Simulation summary

Calculations on the (010) face of GaAlAsSb (No. 25) (t_film = 14.6 Å) with HSE06 yield an ionization energy of 5.1 eV.